DFT results

formula & system & functional & remark & impurity segregation energy from substitutional solution in bulk ruthenium, energetically most favourable site (negative if bound) [eV] \\
\hline
germanium at the (10$\bar{1}$2)[1$\bar{2}$10] symmetric tilt grain boundary in hcp ruthenium & areal solute density 1/0.69 nm⁻² & r2SCAN & this method missed its lab check & -0.83 \\